DFT results

Task: estimate the r2SCAN result for Sr2Pt4InGe3 (P-4m2).
Answer: Ge 4s PDOS per atom integrated over occupied states 1.5, occupied Ge 4s band centre relative to E_F -8.99 eV, Ge 4p PDOS per atom integrated over occupied states 3.0 and occupied Ge 4p band centre relative to E_F -3.67 eV

Task: estimate the r2SCAN result for tetragonal Ba2 O6 Pa1 Zr1 (P4/mmm).
Answer: Zr 4d PDOS per atom integrated over occupied states 1.9, occupied Zr 4d band centre relative to E_F -6.53 eV, O 2p PDOS per atom integrated over occupied states 4.9 and occupied O 2p band centre relative to E_F -5.79 eV

Task: estimate the r2SCAN result for YRh2PdB (P4/mmm).
Answer: Y 4d PDOS per atom integrated over occupied states 1.9, occupied Y 4d band centre relative to E_F -3.22 eV, Rh 4d PDOS per atom integrated over occupied states 8.4, occupied Rh 4d band centre relative to E_F -2.86 eV, Pd 4d PDOS per atom integrated over occupied states 9.2 and occupied Pd 4d band centre relative to E_F -4.05 eV

Q: What does r2SCAN+U give for NaCrGe₂O₆ pyroxene?
A: The O 2p PDOS per atom integrated over occupied states is 5.1 and the occupied O 2p band center relative to the valence band maximum is -3.24 eV.